Crystal & System & Theory & Remark & Initial-state Zn 1s binding-energy shift (relative to its element's mean in the defect-free film) [eV] & Initial-state Zn 1s binding-energy shift (relative to the same atom without the defect) [eV] \\
\hline
amorphous-phase InGaZnO4 & Zn atom (bonded to 5 O; 3.36 Å from the defect) at interstitial H (charge -1; as H on metal; nearest metals Zn at 1.7 Å, In at 1.9 Å, Zn at 2.6 Å, Zn at 3.4 Å and Ga at 3.4 Å) & r2SCAN & not checked against measurements; a learned potential made the glass; usually not the lowest form at this charge; without the cell's charged background, about 0.2 eV higher per unit of positive charge; with the core hole its sign may differ & 0.04 & 0.02 \\